Task: estimate the DFT (r2SCAN) result for Na substituting for Ga in wurtzite gallium mononitride (space group P63mc) (charge 0, Cs but nearly C3v symmetry, local vibrational mode: the 2nd highest of 4, mainly a stretch of N-Na, in a phonon gap) (remark: its lab check passed, but had no case like this; a nearby empty level may soften the modes too much).
Answer: isotope shift of the harmonic wavenumber (¹⁵N in place of ¹⁴N at an N 2.21 Å from the defect's Na) -11.5 cm-1